## CsClF6 [R-3]
GGA-PBEsol results
remark: doubtful
harmonic mean of the directional hole effective masses: 4.214 m_0

## Ti5Ru3 [P4/mmm]
PET-MAD-S 1.6 (machine-learned potential) results
isotropic shear modulus μ (Hill approximation): 78.95 GPa
E_Hill: 198.9 GPa
elastic tensor component C11: 287.4 GPa
elastic tensor component C12: 57.08 GPa
elastic tensor component C13: 78.58 GPa
elastic tensor component C33: 238.0 GPa